SnSiO4 (space group #65), -0.75% biaxial strain parallel to (001)
functional: DFT-PBE
static dielectric constant: 14.0

ZrO2 (space group #29), +1.6% strain along the [001] axis, no transverse cell relaxation
functional: DFT-PBE
static dielectric constant: 30.8
experiment: unstrained ZrO2 (phase not stated): static permittivity = 25